LDA predicts that β-CuRbC2 has a CBM effective mass of 0.53 m₀.